[isotropic Eliashberg theory in PBEsol] antiperovskite La3InN [Pm-3m]: isotropic Eliashberg T_c = 0.1 K
[RPBE against the same mixture] cubic AgAl [P213], compare: mixture: RPBE reaction energy for formation from the competing phases = 40 meV per atom